DFT results

InGaZnO₄ in the amorphous phase, O atom (bonded to 1 In, 1 Ga and 2 Zn; 2.96 Å from the defect) at interstitial H (charge +1; as a hydroxyl; nearest metals Zn at 2.4 Å, Zn at 2.5 Å, Zn at 2.5 Å, In at 2.7 Å and Ga at 2.9 Å) by r2SCAN (remark: not checked against measurements; a learned potential made the glass; without the cell's charged background, about 0.2 eV higher per unit of positive charge; with the core hole its sign may differ) -> O 1s BE shift (initial state only) vs. mean O BE of the defect-free film -0.15 eV, O 1s BE shift (initial state only, same atom, defective minus pristine) 0.07 eV
HfZrO4 in Pc, N on O's site, polar orthorhombic phase, Hf and Zr in alternate (001) planes, charge 0, spin 1/2, on the O site with 2 Hf and 1 Zr at a mean 2.11 Å, about C1 symmetry, nucleus: Zr with 6 O at 2.04 to 2.29 Å and 1 N at 2.20 Å, 2.2 Å from the atom with the most spin by DD-PBE0 on HSE06 geometries (remark: this charge is never the stable one; the isotropic part lacks core polarization) -> ⁹¹Zr dipolar hyperfine term T (A∥ = a_iso + 2T) -0.66 MHz
diamond cubic Si in Fd3̄m, cubic, tin–vacancy pair, overall spin moment 2 μB when the defect charge is 0, 1 μB when it is -1 by HISS (remark: it has rearranged away from the named sites; the spin is unsure; other motions may carry the capture; such barriers missed their lab check, and real ones can be far lower) -> Marcus barrier height for hole trapping at the defect with charge -1 1.22 eV
hydroxylated wurtzite ZnO(0001), with 5.6 bridging OH per nm², etch step *Zn + *OH + HF(g) → *Zn-F + H2O(g) (HF turning OH into H2O), surface area of 1.08 nm² per cell by r2SCAN+rVV10 (remark: not checked against measurements; the polar slab has an unscreened field; the product is barely a minimum) -> ΔE_rxn (separated reactants → adsorbed products, before desorption) -1.26 eV, desorption energy (E_des) of the gas-phase product 0.82 eV
the aqueous equilibrium [Pt(OH)3(H2O)]⁻ ⇌ [Pt(OH)4]²⁻ + H⁺ by PBE0-D3(BJ)/SMD//B3LYP-D4 with 12 explicit outer waters (remark: the same calculation in ωB97M-V/SMD missed its lab check; the method's mean absolute error on like measurements is 2.2 log units) -> pK_a at 25 °C 8.7
Ga₂O₃ in the amorphous phase, Ga atom (bonded to 5 O; 3.34 Å from the defect) at an O vacancy (charge 0; the missing O was bonded to 3 Ga; nearest metals Ga at 1.3 Å, Ga at 1.7 Å, Ga at 2.4 Å, Ga at 3.3 Å and Ga at 3.7 Å) by r2SCAN (remark: such values missed their lab check; a learned potential made the glass) -> ⁷¹Ga quadrupole coupling constant (C_Q) 12.1 MHz, electric-field-gradient (EFG) asymmetry η 0.02
NbSi₂ in P6₂22, hexagonal, unsupported (101̄0) film with a thickness of 0.37 nm, made, atomic layers: 5, termination: Si on both faces, as-cut spacing to next Si layer: 0.66 Å, temperature: 300 K, transport direction: [12̄10] by PBEsol on rescaled r2SCAN geometries (remark: not checked against measurements) -> Sharvin conductance per unit width with EF shifted by -0.2 eV 3.00 G₀/nm, Sharvin conductance per unit width with EF shifted by -0.1 eV 2.97 G₀/nm, Sharvin conductance per unit width with EF shifted by +0.1 eV 3.37 G₀/nm, Sharvin conductance per unit width with EF shifted by +0.2 eV 3.09 G₀/nm
methylated a-SiO₂ (SiOCH model) with 2.8 Si-CH₃ and 1.4 OH per nm², reaction O-H* + TiBr4 → O-TiBr3* + HBr at a full inhibitor layer of (dimethylamino)trimethylsilane (bound by SiMe3(NMe2) + H* → SiC3H9* + C2H7N; 0.7 per nm²), A = 1.45 nm² per cell by ωB97M-V//r2SCAN+rVV10 (remark: not checked against measurements; one patch of a glass that a learned potential made; the slab may have a lower form) -> transition-state level, with the zero of energy at the separated reactants 0.55 eV, activation barrier relative to the adsorbed state 1.12 eV, shift of the transition-state energy by the inhibitor, inhibited less uninhibited surface, each at its best site 0.50 eV, reaction energy with the products still adsorbed, referenced to the separated reactants -0.19 eV, reaction energy from the separated reactants to the separated products 0.25 eV
a single Ru adatom on W(110) with Mn in a quarter of its top layer by RPBE (remark: not checked against measurements; the added element's arrangement is assumed) -> lowest hopping diffusion barrier 0.822 eV
gas-phase reaction IrCp(CO)(NMe3) → IrCp(CO) + NMe3 by PBE0-D3(BJ) -> Ir-N internuclear distance to the outgoing ligand in the undissociated reactant 2.157 angstrom, cumulative Wiberg-Mayer bond order of the leaving ligand to the remaining fragment 0.39, relaxed force constant of the dissociating bond 163 N/m, Bader fragment charge of the leaving ligand before dissociation 0.18 e, ΔE_elec for dissociation into unrelaxed fragments 193 kJ mol⁻¹
one F atom replacing one O atom in amorphous In-Ga oxide (In:Ga atomic ratio 3:1), charge -1, as a fluoride ion, with two electrons trapped near it, with F bonded to In at 2.18 Å, In at 2.19 Å, In at 2.37 Å by r2SCAN (remark: a learned potential made the glass; in a larger cell the conduction band may take its electrons) -> harmonic frequency of the defect's highest localized mode with the host clamped 406 cm⁻¹, Bader charge q_Bader of that F -0.80 e
gaseous TaH2Cl, name: chlorodihydridotantalum by ωB97X-D3(BJ) -> vibrational wavenumber in the harmonic approximation (mode 1 out of 6, lowest first) 258 cm⁻¹, vibrational wavenumber in the harmonic approximation (mode 2 out of 6, lowest first) 339 cm⁻¹, vibrational wavenumber in the harmonic approximation (mode 3 out of 6, lowest first) 393 cm⁻¹, vibrational wavenumber in the harmonic approximation (mode 4 out of 6, lowest first) 679 cm⁻¹, vibrational wavenumber in the harmonic approximation (mode 5 out of 6, lowest first) 1826 cm⁻¹, vibrational wavenumber in the harmonic approximation (mode 6 out of 6, lowest first) 1858 cm⁻¹
Al(C₂H₅)Br(a) → AlBr(a) + C₂H₅(a) at the Al-terminated Al₃Ti(110) surface by rev-vdW-DF2 (remark: this method puts whole depositions too far uphill) -> reaction energy with each species adsorbed separately 0.47 eV
amorphous In-Ga-Zn-O (In:Ga:Zn = 1:3:2), O atom (bonded to 2 Ga and 1 Zn at 1.82 to 2.11 Å), quenched sample no. 2, free of defects by HSE06 on r2SCAN geometries (remark: such values missed their lab check; a learned potential made the glass) -> ¹⁷O quadrupolar coupling constant C_Q 6.11 MHz
Ir(111) surface with a 1/4 ML (2×2) oxygen overlayer in fcc hollow sites, B atom (bonded to 3 Cl, and to O of the surface) of intact adsorbed BCl3, 0.98 nm⁻² coverage by PBEsol ΔSCF on r2SCAN+rVV10 geometries (remark: its lab check passed, but had no case like this; partly dissociated, with a bond stretched by over 18%; a bond of the surface opens) -> B 1s binding energy (referenced to the Fermi level, calibrated to one measured line) 191.22 eV
amorphous Al2O3 with 7.2 OH per nm², GeCl4 adsorbed, 1.11 nm² cell by transition-state theory on r2SCAN+rVV10 (remark: not checked against measurements; includes a surface proton's move; one patch of a glass that a learned potential made; the slab has a lower form) -> kB T² d ln k_des/dT for molecular desorption at 250 °C 0.78 eV, log10 of the frequency factor for molecular desorption in s⁻¹ at 250 °C 17.1, 150 °C rate constant for desorption as the intact molecule, as log10(k/s⁻¹) 7.8, 250 °C rate constant for desorption as the intact molecule, as log10(k/s⁻¹) 9.6, 350 °C rate constant for desorption as the intact molecule, as log10(k/s⁻¹) 10.8, 450 °C rate constant for desorption as the intact molecule, as log10(k/s⁻¹) 11.6
isolated system of one neutral technetium atom and one neutral iridium atom, lowest-energy spin-unrestricted solution found by scalar-relativistic ωB97M-V (remark: unlike r2SCAN's) -> net number of unpaired electrons at 0.35 Å 2, net number of unpaired electrons at 1.8 Å 0.00
gas-phase reaction Si(NMe2)4 + HF → SiF(NMe2)3 + HNMe2 by transition-state theory on PBE0-D3(BJ) (remark: not checked against measurements; the barrier from the reactants' complex may be much higher) -> log10 of the pseudo-first-order rate constant in s⁻¹ at 100 Pa of co-reactant and 200 °C -1.6, log10 of the pseudo-first-order rate constant in s⁻¹ at 100 Pa of co-reactant and 300 °C -0.9, log10 of the pseudo-first-order rate constant in s⁻¹ at 100 Pa of co-reactant and 400 °C -0.4
bilayer MoSSe with the Se–Se interface (S–Mo–Se/Se–Mo–S) and AbA BcB stacking, stacking notation starts at the bottom, capitals mark anions by rev-vdW-DF2 (remark: not checked against measurements) -> potential step (top vacuum minus bottom vacuum) -40.1 mV, rigid-layer shear (C) mode frequency 18.8 cm⁻¹, LB mode frequency (rigid-layer approximation) 31.9 cm⁻¹, VB splitting at K (top two bands) 47 meV, interlayer electrostatic potential difference (top minus bottom, averaged over each layer's atoms) -37.1 mV
aqueous [ZnCl(OH)(H2O)2], distorted tetrahedral, singlet by B3LYP-D4/C-PCM with no outer waters -> highest normal-mode frequency (harmonic) 3816 cm⁻¹
gas-phase DEA reaction SbOF₂ + e⁻ → SbF₂ + O⁻ by ωB97M-V//ωB97X-D3(BJ) (remark: not checked against measurements) -> thermochemical threshold Eth(0 K) 1.69 eV
reaction H₂* + O* → OH* + H* on Ru(101̄5) by rev-vdW-DF2 (remark: not checked against measurements) -> reaction energy with each species adsorbed separately -0.28 eV
beta-Si₃N₄ in P6₃/m, hexagonal, vacant silicon site neighboring a substitutional germanium impurity at the silicon site, charge -1, spin 1/2, about C1 symmetry, nucleus: N with 2 Si at 1.69 Å, with the most spin by PBEsol on HSE06 geometries -> ¹⁴N isotropic hyperfine coupling constant 20.4 MHz, nitrogen-14 anisotropic hyperfine parameter (A∥ − a)/2 27.6 MHz, ¹⁴N nuclear quadrupole coupling constant 3.85 MHz, Voronoi spin population of the atom 0.601 electrons
2×1-reconstructed Si₀.₅Ge₀.₅(100) surface, one F per dimer atom, etch step F(g) → F (on its neighbour Si), with none of the surface's bonds parted (the first reaction of F• near the Ge-Si back bond of (*Si)2(*SiF)GeF), at a site where one Si atom starts bonded to Si at 2.35, Ge at 2.39, Ge at 2.40, Ge at 2.40 Å, 1.22 nm² cell by rev-vdW-DF2//r2SCAN+rVV10 (remark: not checked against measurements; its electronic state is in doubt; one random arrangement of the alloy) -> ΔE_rxn (separated reactants → product) -3.97 eV